| Formula | Symmetry | System | Theory | Remark | Shortest vacancy–O distance [angstrom] | Separation between the vacant lattice site and the 2nd closest neighboring oxygen atom [angstrom] | Distance from the vacancy to the 3rd nearest O atom [angstrom] | Vacancy–O distance (4th nearest O atom) [angstrom] | Separation between the vacant lattice site and each of its 5th to 6th nearest oxygen atoms [angstrom] | Vacancy–O distance (7th nearest O atom) [angstrom] |
|---|---|---|---|---|---|---|---|---|---|---|
| monoclinic zirconium(IV) oxide | No. 14 | zirconium vacancies, in the q = -4 charge state | r²SCAN | a lower structure may have been missed; this charge state may not be the stable one | 2.17 | 2.20 | 2.36 | 2.43 | 2.46 | 2.49 |